Simulation summary

According to r2SCAN, monoclinic La4S2TeSeH4 (space group C2/m) has an average bond length from Te to its 12 closest atoms of 3.209 Å and an average bond length from Se to its 12 closest atoms of 3.190 Å.